Relaxed structures from a DFT study of these cases:
- an O vacancy with added H near the interface of Si4O5N2 on Si(001)
- an O vacancy near the interface of Si4O5N2 on Si(001)

They can include metastable forms and reference structures, such as a clean host or a free molecule. Learned potentials proposed many of the starting structures, and made any amorphous part.

A periodic cell (H7N22O53Si154, net moment 1 μB), relaxed in r2SCAN:
236
Lattice="11.5491 0 0 0 11.5491 0 -0.5436 -0.5228 28.8671" pbc="T T T"
O 10.904 7.31 0.168
O 0.387 11.341 0.312
O 3.297 11.312 0.327
Si 10.293 11.39 0.528
Si 9.291 3.841 0.578
O 5.144 6.017 0.59
Si 4.567 7.529 0.647
Si 4.941 11.247 0.625
Si 2.226 3.564 0.698
Si 5.212 3.28 0.829
Si 9.459 7.444 1.009
Si 2.27 7.578 1.018
Si 1.841 11.343 1.125
Si 9.558 1.777 1.808
O 5.564 8.068 1.819
Si 5.473 5.234 2.037
Si 1.8 5.524 2.043
Si 9.545 9.563 1.983
Si 5.487 1.448 2.131
Si 1.844 1.814 2.244
Si 9.368 5.511 2.234
Si 5.533 9.654 2.282
Si 1.812 9.412 2.38
Si 7.583 1.704 3.26
Si 11.349 1.841 3.406
Si 11.397 5.542 3.427
Si 7.384 5.597 3.422
Si 7.607 9.639 3.398
Si 3.656 5.551 3.514
Si 11.336 9.434 3.52
Si 3.703 1.703 3.634
Si 3.687 9.548 3.734
Si 7.491 3.632 4.726
Si 7.49 7.597 4.709
Si 7.578 -0.079 4.82
Si 11.349 7.477 4.813
Si 11.357 11.43 4.779
Si 3.697 3.667 4.91
Si 11.368 3.682 4.851
Si 3.698 7.499 4.876
Si 3.642 11.426 5.05
Si 9.4 7.511 6.135
Si 5.641 3.648 6.207
Si 1.736 3.656 6.218
Si 9.406 3.678 6.155
Si 1.73 7.51 6.18
Si 5.636 7.537 6.187
Si 1.663 11.412 6.244
Si 5.655 11.405 6.221
Si 9.473 11.422 6.19
Si 5.642 5.598 7.54
Si 9.409 5.604 7.532
Si 1.701 9.451 7.524
Si 5.613 9.461 7.549
Si 9.439 9.457 7.506
Si 5.62 1.746 7.587
Si 1.715 1.758 7.598
Si 9.447 1.772 7.565
Si 1.731 5.596 7.556
Si 3.668 1.729 8.903
Si 7.529 1.737 8.937
Si 11.359 1.755 8.948
Si 3.682 5.59 8.882
Si 7.523 5.602 8.939
Si 11.347 5.602 8.91
Si 3.64 9.468 8.858
Si 7.533 9.465 8.905
Si 11.353 9.458 8.895
Si 3.67 3.65 10.243
Si 3.64 7.545 10.209
Si -0.179 -0.186 10.299
Si 7.515 -0.183 10.31
Si -0.181 3.671 10.283
Si 7.512 3.658 10.27
Si -0.179 7.554 10.256
Si 7.52 7.552 10.267
Si 3.646 11.359 10.261
Si 5.546 -0.187 11.639
Si 1.762 3.634 11.626
Si 9.432 3.619 11.605
Si 5.579 3.655 11.612
Si 1.749 7.521 11.627
Si 5.548 7.601 11.562
Si 9.457 7.569 11.608
Si 1.759 -0.195 11.672
Si 9.45 -0.184 11.665
Si 9.485 5.584 12.836
Si 5.53 5.659 12.836
Si 1.733 1.731 13.049
Si 5.538 1.732 12.999
Si 9.437 1.732 13.036
Si 1.759 5.561 12.955
Si 1.804 9.424 13.042
Si 5.543 9.46 13.035
Si 9.438 9.456 13.043
Si 7.513 5.715 14.028
Si -0.206 5.422 14.246
Si 7.464 1.691 14.342
Si 3.697 5.654 14.307
Si -0.144 9.384 14.348
Si -0.198 1.689 14.432
Si 3.655 1.796 14.435
Si 7.472 9.515 14.385
Si 3.689 9.445 14.524
Si 7.36 3.81 15.298
Si -0.114 7.355 15.517
Si 7.515 7.5 15.554
Si 3.668 -0.105 15.833
Si -0.234 3.6 15.833
Si 3.632 3.792 15.751
Si -0.219 11.262 15.763
Si 7.464 -0.169 15.871
Si 3.736 7.457 15.871
Si 9.486 7.099 16.745
Si 9.117 3.864 16.754
Si 5.657 4.41 16.808
Si 5.785 6.77 16.942
Si 1.688 6.891 16.942
H 1.629 1.681 17.01
Si 9.445 -0.22 17.136
Si 1.669 0.183 17.053
Si 1.73 4.376 17.068
Si 5.545 -0.061 17.294
N 9.309 5.448 17.408
O 8.406 2.748 17.803
O 1.382 7.869 18.239
O 5.354 10.094 18.198
O 6.111 3.916 18.346
N 5.722 1.316 18.424
N 9.754 7.687 18.38
O 6.304 6.976 18.491
O 9.462 10.346 18.456
Si 6.987 2.567 18.603
O 2.027 3.712 18.551
H 10.319 1.628 18.896
Si 9.715 6.057 18.937
Si 1.865 -0.005 19.399
Si 9.371 9.006 19.38
O 11.15 5.5 19.456
N 3.59 -0.068 19.603
O 3.421 8.692 19.583
Si 4.436 9.96 19.556
Si 1.81 8.411 19.7
Si 4.602 1.338 19.792
Si 7.15 7.091 19.873
N 7.796 8.701 19.995
N 1.137 1.538 20.054
O 7.502 2.296 20.107
Si 2.007 3.09 20.052
N 8.504 5.962 20.119
N 1.206 10.031 20.073
Si 10.961 1.5 20.213
N 3.573 2.574 20.575
O 1.351 7.15 20.699
O 10.358 9.101 20.718
O 7.615 -0.296 20.848
Si 0.457 5.738 20.824
O 5.425 9.748 20.815
O 10.625 0.068 20.874
H 6.153 6.867 20.922
O 1.378 4.354 20.964
Si 7.029 9.764 21.079
O 10.314 2.617 21.197
Si -0.111 10.252 21.162
N 5.43 1.177 21.344
Si 7.112 1.194 21.253
Si 9.012 5.681 21.732
N 10.752 5.879 22.035
H 2.97 0.55 22.077
Si 3.947 1.642 22.076
O 8.562 4.216 22.257
Si 9.238 2.76 22.411
O 8.021 1.682 22.496
O 8.111 6.747 22.55
O 7.309 9.29 22.614
O 0.504 10.41 22.666
Si 7.222 7.837 23.326
O 5.636 7.439 23.368
O 3.986 2.068 23.652
Si 10.959 6.177 23.726
O 10.043 2.592 23.781
H 1.213 4.698 23.768
O 10.809 7.763 24.073
Si 0.973 10.933 24.155
H 7.065 4.406 24.331
N 0.854 5.466 24.32
O 3.218 8.109 24.327
O 2.476 -0.006 24.354
O 9.64 5.561 24.463
O -0.005 0.593 24.591
Si 4.694 7.522 24.684
Si 3.572 1.066 24.913
N 7.824 7.763 24.93
Si 10.462 1.697 25.044
N 0.865 9.523 25.12
N 7.103 4.967 25.171
Si 8.377 6.102 25.324
Si 10.898 8.777 25.345
O 4.885 0.267 25.426
O 4.59 6.036 25.369
O 9.775 9.932 25.436
Si 2.183 8.531 25.529
O 9.207 0.936 25.722
N 5.361 8.624 25.823
Si 1.344 5.569 25.975
Si 7.041 8.837 26.044
N 7.255 10.558 26.027
O 3.023 1.981 26.129
O -0.489 2.761 26.079
Si 5.725 5.157 26.167
O 1.793 7.105 26.201
Si 8.883 11.004 26.282
O 2.474 4.497 26.422
O 2.946 9.404 26.644
Si 5.912 -0.078 26.654
O 10.873 7.936 26.722
N 5.094 3.684 26.797
N 8.863 6.173 26.949
Si 3.4 3.304 27.026
N 0.006 5.28 27.027
Si 4.434 9.107 27.172
O 6.472 1.301 27.295
Si -0.375 3.648 27.41
O 6.284 6.043 27.42
Si 10.452 6.533 27.431
O 7.434 8.389 27.563
Si 6.081 2.759 27.922
N 5.087 10.539 27.883
O 9.193 10.938 27.873
Si 7.616 6.804 27.954
O 4.343 7.886 28.21
O 0.73 2.861 28.267
O 9.901 3.647 28.369
O 7.447 3.44 28.456
H 1.209 7.293 28.529
N 3.203 2.987 28.741

A periodic cell (H7N22O53Si154, net moment 1 μB), relaxed in r2SCAN:
236
Lattice="11.5491 0 0 0 11.5491 0 -0.5436 -0.5228 28.8671" pbc="T T T"
O 10.906 7.311 0.169
O 0.389 11.343 0.307
O 3.298 11.314 0.324
Si 10.294 11.395 0.521
Si 9.292 3.843 0.579
O 5.144 6.018 0.589
Si 4.567 7.53 0.647
Si 4.941 11.248 0.624
Si 2.223 3.562 0.689
Si 5.211 3.281 0.828
Si 9.46 7.445 1.009
Si 2.27 7.58 1.016
Si 1.842 11.345 1.122
Si 9.556 1.779 1.806
O 5.561 8.068 1.822
Si 5.471 5.234 2.036
Si 1.797 5.525 2.037
Si 9.544 9.568 1.977
Si 5.486 1.449 2.131
Si 1.842 1.816 2.24
Si 9.366 5.513 2.233
Si 5.531 9.656 2.281
Si 1.812 9.414 2.377
Si 7.582 1.707 3.258
Si 11.348 1.844 3.403
Si 11.395 5.546 3.424
Si 7.382 5.6 3.421
Si 7.607 9.642 3.394
Si 3.652 5.554 3.51
Si 11.334 9.438 3.516
Si 3.7 1.707 3.63
Si 3.685 9.552 3.732
Si 7.489 3.635 4.723
Si 7.488 7.601 4.706
Si 7.576 -0.076 4.817
Si 11.365 3.686 4.846
Si 11.346 7.482 4.809
Si 11.355 11.434 4.776
Si 3.694 3.671 4.907
Si 3.695 7.503 4.872
Si 3.639 11.431 5.048
Si 9.398 7.516 6.132
Si 1.732 3.661 6.214
Si 5.639 3.653 6.202
Si 9.404 3.682 6.152
Si 1.726 7.515 6.176
Si 5.633 7.542 6.183
Si 1.659 11.417 6.241
Si 5.652 11.41 6.218
Si 9.471 11.426 6.188
Si 5.64 5.603 7.535
Si 9.406 5.608 7.529
Si 1.698 9.456 7.52
Si 5.609 9.466 7.546
Si 9.436 9.461 7.503
Si 1.709 1.765 7.594
Si 5.617 1.753 7.583
Si 9.444 1.777 7.562
Si 1.726 5.601 7.551
Si 3.664 1.739 8.896
Si 7.527 1.743 8.934
Si 11.355 1.761 8.946
Si 3.678 5.595 8.875
Si 7.521 5.607 8.935
Si 11.343 5.606 8.907
Si 3.636 9.475 8.853
Si 7.529 9.47 8.901
Si 11.35 9.463 8.893
Si 3.664 3.658 10.239
Si 3.636 7.549 10.2
Si -0.184 -0.182 10.296
Si 3.642 -0.179 10.253
Si 7.511 -0.178 10.306
Si -0.186 3.676 10.282
Si 7.508 3.663 10.269
Si -0.183 7.558 10.253
Si 7.517 7.557 10.264
Si 5.54 -0.178 11.63
Si 1.758 3.64 11.625
Si 9.428 3.628 11.606
Si 5.573 3.661 11.608
Si 1.748 7.522 11.62
Si 5.541 7.602 11.554
Si 9.454 7.576 11.607
Si 1.758 -0.186 11.666
Si 9.446 -0.181 11.663
Si 9.479 5.593 12.838
Si 5.525 5.663 12.834
Si 1.73 1.737 13.048
Si 5.532 1.738 12.995
Si 9.432 1.738 13.033
Si 1.754 5.567 12.955
Si 1.807 9.428 13.026
Si 5.532 9.464 13.016
Si 9.434 9.462 13.044
Si 7.506 5.728 14.028
Si -0.211 5.438 14.248
Si 7.459 1.705 14.338
Si 3.693 5.654 14.307
Si -0.133 9.395 14.336
Si -0.204 1.707 14.43
Si 3.651 1.799 14.436
Si 7.452 9.517 14.37
Si 3.686 9.442 14.515
Si 7.36 3.822 15.294
Si -0.124 7.372 15.521
Si 7.508 7.512 15.558
Si -0.204 -0.275 15.752
Si 3.662 -0.109 15.827
Si -0.238 3.616 15.832
Si 3.632 3.794 15.755
Si 7.437 -0.163 15.857
Si 3.732 7.458 15.87
Si 9.114 3.869 16.753
Si 5.662 4.409 16.809
Si 9.476 7.132 16.757
Si 5.782 6.771 16.947
Si 1.681 6.896 16.939
Si 9.407 10.671 16.899
H 1.634 1.676 17.015
Si 1.669 0.178 17.061
Si 1.727 4.38 17.069
Si 5.533 -0.07 17.296
N 9.3 5.457 17.409
O 8.414 2.707 17.772
O 1.378 7.871 18.239
O 5.351 10.086 18.202
O 6.132 3.905 18.339
N 5.718 1.308 18.418
N 9.754 7.691 18.404
O 6.301 6.978 18.497
O 9.461 10.37 18.521
Si 6.998 2.547 18.587
O 2.018 3.711 18.551
H 10.323 1.579 18.867
Si 9.712 6.053 18.939
Si 1.862 -0.011 19.405
Si 9.37 8.997 19.424
O 11.147 5.493 19.457
N 3.588 -0.071 19.603
O 3.416 8.688 19.587
Si 4.432 9.954 19.56
Si 1.806 8.406 19.702
Si 4.6 1.337 19.787
Si 7.144 7.078 19.882
N 1.13 1.531 20.048
N 7.791 8.687 20.02
O 7.511 2.277 20.092
Si 1.999 3.083 20.05
N 8.501 5.951 20.122
N 1.201 10.027 20.079
Si 10.949 1.481 20.19
N 3.567 2.568 20.57
O 1.349 7.143 20.698
Si 0.455 5.732 20.823
O 10.358 9.094 20.756
O 5.417 9.742 20.822
O 7.61 -0.307 20.858
O 10.626 0.066 20.895
H 6.146 6.844 20.928
O 1.375 4.347 20.965
Si 7.019 9.757 21.093
Si 7.114 1.189 21.247
O 10.296 2.614 21.153
Si -0.108 10.252 21.178
N 5.431 1.18 21.336
Si 9.013 5.675 21.734
N 10.752 5.875 22.035
H 2.975 0.544 22.077
Si 3.947 1.639 22.073
O 8.569 4.209 22.26
Si 9.245 2.751 22.391
O 8.022 1.681 22.488
O 8.111 6.742 22.551
O 7.299 9.286 22.629
O 0.516 10.411 22.677
Si 7.222 7.829 23.332
O 5.637 7.426 23.372
O 3.989 2.067 23.649
O 10.072 2.571 23.748
Si 10.962 6.174 23.726
H 1.214 4.693 23.77
O 10.813 7.761 24.074
Si 0.983 10.931 24.166
H 7.066 4.408 24.327
N 0.858 5.464 24.32
O 3.22 8.105 24.33
O 2.487 -0.012 24.357
O 9.643 5.559 24.465
O 0.01 0.59 24.611
Si 4.696 7.516 24.687
Si 3.58 1.066 24.911
N 7.828 7.758 24.933
Si 10.466 1.695 25.032
N 0.87 9.519 25.127
N 7.106 4.964 25.17
Si 8.38 6.098 25.327
Si 10.902 8.775 25.345
O 4.895 0.27 25.425
O 4.591 6.031 25.374
O 9.778 9.93 25.431
Si 2.187 8.527 25.532
O 9.204 0.934 25.7
N 5.365 8.621 25.823
Si 1.346 5.566 25.975
Si 7.044 8.835 26.045
N 7.259 10.555 26.027
O 3.026 1.979 26.126
O 11.041 2.77 26.07
Si 5.728 5.153 26.167
O 1.796 7.102 26.204
Si 8.886 11.005 26.273
O 2.476 4.494 26.42
O 2.951 9.401 26.646
Si 5.918 -0.079 26.654
O 10.873 7.934 26.722
N 5.097 3.68 26.796
Si 3.403 3.302 27.024
N 0.008 5.279 27.028
N 8.866 6.167 26.952
Si 4.439 9.106 27.172
O 6.478 1.299 27.297
Si -0.378 3.647 27.406
O 6.287 6.04 27.42
Si 10.454 6.531 27.432
O 7.437 8.387 27.564
Si 6.084 2.757 27.923
N 5.091 10.538 27.883
O 9.2 10.949 27.863
Si 7.618 6.801 27.955
O 4.349 7.886 28.212
O 0.732 2.855 28.254
O 9.906 3.647 28.374
O 7.449 3.44 28.454
H 1.208 7.296 28.526
N 3.203 2.985 28.739

A periodic cell (H7N22O53Si154, net moment 1 μB), relaxed in r2SCAN:
236
Lattice="11.5491 0 0 0 11.5491 0 -0.5436 -0.5228 28.8671" pbc="T T T"
O 10.905 7.324 0.166
O 0.389 11.345 0.316
O 3.298 11.314 0.329
Si 10.295 11.39 0.534
Si 9.292 3.846 0.58
O 5.144 6.023 0.591
Si 4.568 7.535 0.647
Si 4.942 11.251 0.626
Si 2.227 3.57 0.704
Si 5.211 3.286 0.83
Si 9.461 7.45 1.01
Si 2.272 7.583 1.023
Si 1.843 11.347 1.129
Si 9.562 1.782 1.811
O 5.571 8.075 1.813
Si 5.475 5.239 2.038
Si 1.804 5.53 2.05
Si 9.549 9.567 1.99
Si 5.49 1.453 2.132
Si 1.848 1.818 2.248
Si 9.372 5.516 2.235
Si 5.537 9.659 2.282
Si 1.816 9.416 2.384
Si 7.587 1.709 3.262
Si 11.354 1.846 3.411
Si 11.4 5.547 3.432
Si 7.387 5.602 3.423
Si 7.61 9.643 3.402
Si 3.661 5.557 3.518
Si 11.341 9.437 3.527
Si 3.707 1.707 3.637
Si 3.693 9.551 3.736
Si 7.496 3.637 4.728
Si 7.495 7.601 4.712
Si 7.583 -0.074 4.823
Si 11.354 7.481 4.819
Si 11.363 11.435 4.784
Si 3.702 3.672 4.913
Si 11.374 3.687 4.856
Si 3.703 7.505 4.88
Si 3.648 11.429 5.053
Si 9.405 7.516 6.139
Si 1.743 3.662 6.224
Si 5.646 3.652 6.21
Si 9.411 3.683 6.159
Si 1.736 7.515 6.185
Si 5.641 7.541 6.191
Si 1.669 11.416 6.248
Si 5.66 11.409 6.224
Si 9.478 11.427 6.194
Si 5.649 5.603 7.543
Si 9.415 5.609 7.536
Si 1.708 9.455 7.529
Si 9.444 9.461 7.509
Si 1.722 1.763 7.603
Si 5.626 1.751 7.59
Si 9.453 1.776 7.568
Si 1.741 5.602 7.563
Si 5.62 9.465 7.553
Si 3.677 1.734 8.909
Si 7.536 1.74 8.94
Si 3.693 5.599 8.892
Si 7.53 5.605 8.942
Si 11.354 5.606 8.914
Si 3.647 9.473 8.863
Si 7.539 9.468 8.909
Si 11.358 9.462 8.899
Si 11.366 1.759 8.951
Si 3.678 3.656 10.249
Si 3.656 7.555 10.221
Si -0.173 -0.183 10.302
Si 3.656 -0.186 10.268
Si 7.522 -0.18 10.314
Si -0.174 3.675 10.286
Si 7.519 3.661 10.274
Si -0.172 7.557 10.26
Si 7.528 7.555 10.27
Si 5.556 -0.181 11.646
Si 1.77 3.636 11.63
Si 9.439 3.621 11.609
Si 5.588 3.663 11.617
Si 1.758 7.522 11.63
Si 5.565 7.616 11.58
Si 9.463 7.567 11.61
Si 1.766 -0.192 11.675
Si 9.457 -0.181 11.669
Si 9.488 5.584 12.842
Si 5.539 5.667 12.843
Si 5.546 1.739 13.002
Si 9.445 1.735 13.041
Si 1.762 5.562 12.959
Si 1.822 9.424 13.041
Si 9.447 9.455 13.042
Si 1.741 1.733 13.052
Si 5.572 9.478 13.061
Si 7.52 5.725 14.039
Si 7.471 1.7 14.346
Si -0.204 5.409 14.252
Si 3.7 5.657 14.308
Si -0.13 9.362 14.333
Si -0.189 1.676 14.436
Si 3.663 1.797 14.436
Si 7.506 9.538 14.42
Si 3.703 9.449 14.529
Si 7.351 3.817 15.303
Si -0.111 7.343 15.519
Si 7.528 7.509 15.571
Si 3.628 3.795 15.747
Si -0.192 11.226 15.737
Si 3.692 -0.103 15.835
Si -0.24 3.586 15.843
Si 7.516 -0.13 15.908
Si 3.74 7.46 15.873
Si 9.104 3.863 16.759
Si 5.644 4.416 16.812
Si 9.496 7.09 16.763
Si 5.787 6.774 16.947
Si 1.692 6.886 16.94
Si 1.684 0.171 17.04
H 1.632 1.669 16.998
Si 1.728 4.374 17.068
Si 9.526 -0.196 17.197
Si 5.566 -0.055 17.302
N 9.311 5.439 17.409
O 8.373 2.789 17.827
H 9.847 1.076 17.906
O 1.38 7.862 18.237
O 5.361 10.098 18.202
N 5.715 1.321 18.434
O 6.074 3.928 18.36
N 9.767 7.655 18.401
O 9.448 10.274 18.429
O 6.297 6.968 18.5
Si 6.961 2.588 18.623
O 2.041 3.718 18.551
Si 9.712 6.028 18.946
Si 1.862 -0.015 19.387
Si 9.37 8.976 19.388
O 11.145 5.468 19.464
N 3.585 -0.076 19.605
O 3.416 8.688 19.579
Si 4.435 9.953 19.554
Si 1.805 8.405 19.698
Si 4.594 1.329 19.798
Si 7.143 7.071 19.883
N 1.138 1.536 20.038
Si 2.009 3.09 20.049
N 7.794 8.678 20.006
O 7.479 2.307 20.125
N 8.495 5.936 20.124
N 1.2 10.026 20.066
Si 10.945 1.529 20.173
N 3.569 2.566 20.579
O 1.343 7.141 20.694
O 10.352 9.098 20.728
O 7.605 -0.301 20.837
O 10.609 0.073 20.806
Si 0.453 5.727 20.826
O 5.423 9.734 20.814
H 6.147 6.843 20.93
O 1.382 4.349 20.969
Si 7.027 9.755 21.076
Si -0.124 10.266 21.142
O 10.311 2.607 21.22
Si 7.1 1.186 21.257
N 5.419 1.161 21.352
Si 9.005 5.668 21.738
N 10.746 5.868 22.037
H 2.956 0.549 22.081
Si 3.937 1.636 22.081
O 8.55 4.207 22.272
Si 9.223 2.749 22.425
O 8.01 1.667 22.503
O 8.11 6.744 22.551
O 7.309 9.29 22.615
O 0.482 10.452 22.649
Si 7.223 7.837 23.327
O 5.637 7.438 23.368
O 3.98 2.07 23.654
Si 10.955 6.177 23.725
O 10.021 2.59 23.8
H 1.211 4.701 23.769
O 10.8 7.765 24.066
Si 0.964 10.945 24.146
H 7.063 4.416 24.329
N 0.852 5.47 24.321
O 3.218 8.112 24.321
O 2.467 0.001 24.354
O 9.639 5.563 24.468
O -0.011 0.599 24.603
Si 4.694 7.524 24.683
Si 3.567 1.07 24.915
N 7.823 7.766 24.931
Si 10.457 1.701 25.059
N 0.861 9.524 25.099
N 7.102 4.971 25.173
Si 8.375 6.106 25.327
Si 10.895 8.78 25.335
O 4.88 0.27 25.427
O 4.589 6.039 25.37
O 9.773 9.937 25.435
Si 2.181 8.537 25.518
O 9.208 0.939 25.748
N 5.358 8.628 25.822
Si 1.344 5.576 25.975
Si 7.037 8.84 26.045
N 7.253 10.562 26.029
O 3.019 1.986 26.132
O -0.485 2.769 26.085
Si 5.723 5.161 26.168
O 1.793 7.113 26.196
Si 8.881 11.002 26.29
O 2.474 4.504 26.424
O 2.941 9.413 26.633
Si 5.909 -0.075 26.654
O 10.874 7.941 26.714
N 5.093 3.688 26.798
Si 3.399 3.31 27.027
N 0.007 5.289 27.029
N 8.862 6.178 26.951
Si 4.427 9.113 27.168
O 6.468 1.305 27.296
Si -0.375 3.657 27.414
O 6.283 6.046 27.422
Si 10.451 6.542 27.43
O 7.429 8.393 27.564
Si 6.079 2.763 27.924
N 5.084 10.542 27.882
O 9.19 10.923 27.881
Si 7.614 6.808 27.956
O 4.331 7.892 28.207
O 0.725 2.871 28.278
O 9.896 3.657 28.366
O 7.444 3.441 28.461
H 1.21 7.295 28.533
N 3.201 2.992 28.743

A periodic cell (H7N22O53Si154, net moment 1 μB), relaxed in r2SCAN:
236
Lattice="11.5491 0 0 0 11.5491 0 -0.5436 -0.5228 28.8671" pbc="T T T"
O 10.906 7.282 0.164
O 0.395 11.342 0.318
O 3.304 11.315 0.335
Si 10.302 11.384 0.542
Si 9.296 3.829 0.555
O 5.151 6.015 0.593
Si 4.947 11.247 0.632
Si 2.214 3.566 0.709
Si 4.575 7.527 0.655
Si 5.192 3.273 0.83
Si 9.464 7.436 1.007
Si 2.277 7.578 1.02
Si 1.848 11.345 1.132
Si 9.566 1.777 1.81
O 5.564 8.062 1.836
Si 5.477 5.226 2.037
Si 9.558 9.555 1.988
Si 5.49 1.448 2.138
Si 1.809 5.528 2.052
Si 9.39 5.498 2.22
Si 1.85 1.815 2.254
Si 5.541 9.653 2.287
Si 1.822 9.412 2.383
Si 7.59 1.707 3.26
Si 11.356 1.845 3.412
Si 11.407 5.545 3.432
Si 7.4 5.587 3.41
Si 7.618 9.635 3.398
Si 3.667 5.554 3.519
Si 11.348 9.433 3.526
Si 3.709 1.705 3.642
Si 3.696 9.551 3.739
Si 7.501 3.632 4.728
Si 7.503 7.59 4.702
Si 7.588 -0.079 4.818
Si 11.36 7.479 4.819
Si 11.366 11.432 4.782
Si 3.706 3.671 4.915
Si 11.379 3.686 4.856
Si 3.708 7.503 4.879
Si 3.65 11.428 5.056
Si 9.409 7.514 6.135
Si 1.748 3.663 6.226
Si 5.652 3.653 6.208
Si 9.416 3.683 6.157
Si 1.742 7.514 6.184
Si 5.65 7.538 6.184
Si 1.671 11.417 6.249
Si 5.666 11.408 6.221
Si 9.481 11.426 6.19
Si 5.654 5.604 7.541
Si 9.419 5.61 7.534
Si 1.712 9.456 7.528
Si 5.625 9.463 7.548
Si 9.447 9.461 7.504
Si 1.726 1.764 7.602
Si 5.631 1.751 7.587
Si 9.457 1.777 7.565
Si 1.746 5.604 7.564
Si 3.681 1.737 8.906
Si 7.54 1.743 8.936
Si 11.368 1.763 8.949
Si 3.699 5.603 8.892
Si 7.534 5.609 8.939
Si 11.357 5.61 8.912
Si 3.653 9.476 8.859
Si 7.544 9.471 8.904
Si 11.361 9.465 8.895
Si 3.683 3.659 10.247
Si 3.661 7.561 10.221
Si -0.171 -0.179 10.298
Si 3.66 -0.182 10.264
Si 7.526 -0.176 10.308
Si -0.172 3.679 10.283
Si 7.523 3.664 10.268
Si -0.169 7.562 10.257
Si 7.532 7.56 10.266
Si 5.562 -0.174 11.642
Si 1.772 3.642 11.625
Si 9.441 3.626 11.604
Si 5.594 3.667 11.613
Si 1.76 7.53 11.627
Si 5.573 7.626 11.579
Si 9.465 7.574 11.607
Si 1.768 -0.185 11.67
Si 9.459 -0.175 11.665
Si 9.489 5.589 12.836
Si 5.545 5.673 12.835
Si 1.741 1.741 13.048
Si 5.554 1.745 12.999
Si 9.445 1.742 13.037
Si 1.762 5.57 12.953
Si 1.823 9.434 13.037
Si 9.448 9.463 13.038
Si 5.58 9.49 13.061
Si 7.522 5.73 14.036
Si -0.206 5.416 14.246
Si 3.705 5.669 14.294
Si -0.13 9.372 14.328
Si -0.191 1.686 14.431
Si 7.476 1.706 14.351
Si 3.667 1.804 14.425
Si 7.513 9.556 14.424
Si 3.706 9.46 14.522
Si 7.35 3.824 15.305
Si -0.113 7.353 15.509
Si 7.527 7.52 15.56
Si 3.63 3.805 15.727
Si -0.194 11.236 15.732
Si 3.7 -0.091 15.828
Si -0.25 3.595 15.839
Si 7.534 -0.116 15.925
Si 3.744 7.469 15.86
Si 9.094 3.877 16.771
Si 5.637 4.43 16.805
Si 9.493 7.108 16.753
Si 5.788 6.789 16.94
Si 1.696 6.887 16.919
Si 1.685 0.189 17.017
H 1.634 1.687 16.979
Si 1.728 4.381 17.039
Si 9.55 -0.164 17.226
Si 5.57 -0.04 17.3
N 9.304 5.46 17.404
H 9.848 1.127 17.875
O 8.363 2.818 17.855
O 1.388 7.852 18.223
O 5.356 10.112 18.195
N 5.707 1.333 18.436
O 6.051 3.945 18.354
N 9.758 7.683 18.39
O 2.063 3.727 18.52
O 6.301 6.994 18.492
O 9.486 10.321 18.472
Si 6.942 2.611 18.637
Si 9.705 6.055 18.939
Si 1.829 -0.008 19.357
Si 9.376 8.998 19.392
O 11.14 5.497 19.452
Si 4.427 9.967 19.545
N 3.56 -0.071 19.588
O 3.424 8.687 19.566
Si 1.815 8.403 19.678
Si 4.575 1.329 19.793
Si 7.142 7.104 19.877
N 1.118 1.562 19.994
Si 2.016 3.109 20.013
N 7.796 8.711 20.004
N 1.194 10.017 20.041
N 8.492 5.965 20.119
O 7.42 2.347 20.152
N 3.567 2.585 20.568
O 1.346 7.15 20.686
O 10.356 9.082 20.738
Si 0.448 5.741 20.814
O 5.419 9.754 20.803
O 7.603 -0.27 20.858
O 1.369 4.353 20.941
H 6.145 6.877 20.923
O 10.71 0.058 21.008
Si 7.021 9.783 21.078
Si -0.113 1.501 21.206
O 10.193 2.571 21.188
Si -0.079 10.189 21.187
Si 7.06 1.207 21.27
N 5.38 1.137 21.352
Si 8.999 5.694 21.733
N 10.744 5.876 22.03
H 2.899 0.577 22.069
Si 3.906 1.642 22.074
O 8.521 4.244 22.277
Si 9.149 2.772 22.436
O 7.919 1.714 22.541
O 8.113 6.776 22.544
O 7.292 9.309 22.617
O 0.597 10.289 22.675
Si 7.215 7.854 23.327
O 5.631 7.446 23.373
O 3.966 2.059 23.652
Si 10.955 6.179 23.722
O 9.98 2.576 23.795
H 1.184 4.674 23.773
O 10.814 7.765 24.075
Si 0.987 10.896 24.156
H 7.039 4.431 24.311
N 0.849 5.462 24.313
O 3.21 8.111 24.344
O 2.475 -0.021 24.376
O -0.04 0.543 24.526
O 9.632 5.569 24.459
Si 4.691 7.526 24.691
Si 3.571 1.059 24.918
N 7.821 7.769 24.929
Si 10.469 1.671 25.029
N 7.092 4.971 25.165
N 0.863 9.516 25.161
Si 8.367 6.106 25.32
O 4.891 0.27 25.429
O 4.583 6.039 25.374
Si 10.897 8.766 25.359
O 9.77 9.917 25.454
Si 2.18 8.518 25.554
O 9.233 0.927 25.758
N 5.361 8.629 25.828
O -0.411 2.721 26.041
Si 1.334 5.554 25.97
Si 7.041 8.84 26.048
N 7.259 10.561 26.036
O 3.022 1.969 26.138
Si 5.718 5.157 26.168
O 1.788 7.086 26.211
Si 8.888 10.994 26.301
O 2.463 4.481 26.415
Si 5.916 -0.073 26.659
O 10.87 7.911 26.726
O 2.945 9.384 26.672
N 5.086 3.685 26.799
N 8.852 6.163 26.946
Si 3.394 3.298 27.027
N -0.008 5.252 27.015
Si 4.441 9.107 27.183
O 6.477 1.308 27.298
Si -0.38 3.612 27.38
O 6.279 6.041 27.421
Si 10.444 6.507 27.427
O 7.433 8.385 27.565
Si 6.065 2.759 27.93
N 5.091 10.543 27.888
O 9.19 10.917 27.892
Si 7.612 6.799 27.955
O 4.368 7.888 28.226
O 0.691 2.854 28.302
O 9.84 3.575 28.261
O 7.405 3.455 28.503
H 1.207 7.286 28.533
N 3.184 2.987 28.741
